Simulation summary

According to DFT (r2SCAN), Zr2Nb2Pt in I4/mmm has a shear elastic modulus of 51 GPa and a tensile modulus of 138 GPa. At the DFT (r2SCAN) level, Y2Te5O13 in P-1 shows a shear elastic modulus of 28 GPa and a tensile modulus of 68 GPa. At the DFT (r2SCAN) level, cubic Co24Pt5 in I-43m shows a shear elastic modulus of 68 GPa and a tensile modulus of 185 GPa. At the DFT (r2SCAN) level, monoclinic Na2Zn3SnAs4 in Cm shows a shear elastic modulus of 25 GPa and a tensile modulus of 63 GPa.